Computed values

r²SCAN+U run on LiNi2O4 (Imma, #74) finished: largest atomic moment = 0.95 μB, magnetisation = 0.18 T, lead of parallel spins over the best other order = 3 meV per magnetic atom
r2SCAN run on MgCoZn (P-4m2) (remark: the magnetic order is undecided) finished: largest atomic moment = 1.80 μB, magnetisation = 0.42 T, size of the spin polarisation at Fermi level = 37 %, lead of parallel spins over the best other order = -1 meV per magnetic atom
r²SCAN+rVV10 run on Bi5Ir2O12 (C2/m, #12) (remark: the magnetic order is undecided) finished: largest atomic moment = 0.24 μB, magnetisation = 0.00 T, size of the spin polarisation at Fermi level = 0.00 %, lead of parallel spins over the best other order = -6 meV per magnetic atom
r²SCAN+rVV10 run on HfCoBi (Pmma, #51) finished: largest atomic moment = 1.10 μB, magnetisation = 0.00 T, size of the spin polarisation at Fermi level = 0.00 %, lead of parallel spins over the best other order = -17.2 meV per magnetic atom
r2SCAN run on Ho6Tl2C (Fm-3m) (remark: 4f moments left out; the magnetic order is undecided) finished: largest atomic moment = 0.05 μB, magnetisation = 0.04 T, size of the spin polarisation at Fermi level = 9 %
r2SCAN run on In2VO5 (Pnma) (remark: the magnetic order is undecided) finished: largest atomic moment = 0.77 μB, magnetisation = 0.12 T, lead of parallel spins over the best other order = 4 meV per magnetic atom
r2SCAN run on Pr2Co15Ga2 (R-3m) (remark: 4f moments left out) finished: largest atomic moment = 1.85 μB, magnetisation = 1.10 T, size of the spin polarisation at Fermi level = 51 %, lead of parallel spins over the best other order = 118 meV per magnetic atom
r2SCAN run on MgCr2Se4 (Fd-3m, #227) finished: largest atomic moment = 2.95 μB, magnetisation = 0.45 T, lead of parallel spins over the best other order = 14 meV per magnetic atom